DFT results

BiSb3S6 [P21/m], As substituting for Sb (site 1 of 3), 8.33% As / HSE06 / theoretical widest DOS gap near the Fermi level EF 1.539 eV / theoretical energy gap between occupied and unoccupied states 1.539 eV
IrTaO₄(100) surface [C2/m], t_film = 5.9 Å / MS0 / theoretical band gap 1.28 eV